Calculated properties

| Formula | Space group | Functional | Calculated band gap [eV] |
|---|---|---|---|
| Zn5Se4F2 | I41/amd, #141 | r2SCAN+rVV10 | 2.15 |